First-principles data

Crystal	Case	Theory	Remark	Result
N_O near the interface of an a-SiO2 layer on a-InGaZnO4 (model #2)	z = 1.5 Å into amorphous InGaZnO4, with z = 0 at interface 1	HISS	one site in one model; a metastable level in HSE06; the defect moves or rebonds away from this site; an unsure charge correction; the same calculation in HSE06 missed its lab check	ε(+3/+2) − E_VBM, a-InGaZnO4 2.52 eV
interstitial O near the interface of amorphous Al2O3 on amorphous InGaZnO4	1.5 Å into the amorphous InGaZnO4 from interface 2, bonded to 1 In + 2 O at charge +2, bonded to 1 Al + 1 Ga + 1 In + 1 Zn at charge -2	HISS	one site in one model; includes a wider rearrangement of the stack; not converged with the cell's size; its depth differs with its charge; the same calculation in HSE06 missed its lab check	ε(+1/-2) − E_VBM, a-InGaZnO4 2.12 eV
carbon substituting for oxygen near the interface of amorphous HfO2 on amorphous InGaZnO4	z = 0.9 Å into amorphous InGaZnO4, with z = 0 at interface 1	TASK	one site in one model; a metastable level in HSE06; the glass itself may hold the carrier; includes a wider rearrangement of the stack; the same calculation in HSE06 missed its lab check	ε(+3/+2) − E_VBM, a-InGaZnO4 1.94 eV